Computed values

Compound  Symmetry  Method  Formation enthalpy [eV per atom]
KLi2Cu3P2  R-3m  r²SCAN  -0.44
IrTcTaSc  F$\bar{4}$3m, No. 216  r²SCAN  -0.76
Rb$_{2}$Te$_{9}$  C2, No. 5  r2SCAN+rVV10  -0.26
PaKO$_{3}$  Pm$\bar{3}$m, No. 221  r²SCAN  -3.37